DFT results

Q: What does HISS give for F3Li2Rb(100) in Immm (5.8 Å film)?
A: The calculated bandgap energy is 8.34 eV.

Task: estimate the r2SCAN result for Rb2SnBr5Cl in I4mm.
Answer: maximum zone-centre phonon frequency ω_max of the modelled cell 278.8 cm^-1 and energy relative to the composition-weighted average of Rb2SnBr6 and Rb2SnCl6 in their Fm-3m forms 2.855 meV per atom

Task: estimate the r²SCAN+D3(BJ) result for a V_Ti (q = 0) center in GaTi3 in Pm-3n (32-atom cell).
Answer: D(E) averaged from about 0.4 eV below to about 0.4 eV above E_F 1.175 states/eV per atom

Q: What does rev-vdW-DF2 give for Po3TeY4 in Pm-3m?
A: The volume per atom is 31.0 Å3/atom.